Simulation summary

Formula, Space group, System, Functional, Remark, Result
trigonal Sr2MnZnO2S2, "P3m1, #156", -, HSE, -, largest on-site spin moment 4.448 μ_B; median optical transition energy 8.245 eV
orthorhombic InCrFBrCl, "Pmm2, #25", superlattice period 2 + 2, HSE, -, largest on-site spin moment 3.704 μ_B
rhombohedral HoCsS2, "R-3m, #166", -, PBEsol+SOC, not the ground state, largest on-site spin moment 3.653 μ_B; largest absolute orbital contribution to an atom's magnetic moment 3.302 μ_B
tetragonal Mn2FeIr2CoAl2, "P-4m2, #115", -, HSE, -, largest on-site spin moment 3.946 μ_B
orthorhombic CaCe3Se4, "Cmmm, #65", -, r²SCAN, -, largest on-site spin moment 0.912 μ_B
Mn2FeIr2CoAlGa, Pmm2, 1 + 1 superlattice, HSE, -, largest on-site spin moment 3.980 μ_B
rhombohedral KGdSe2, "R-3m, #166", -, HSE, -, largest on-site spin moment 6.872 μ_B
chromium thiochloride (CrSCl), -, 2D sheet, TM, -, largest on-site spin moment 2.967 μ_B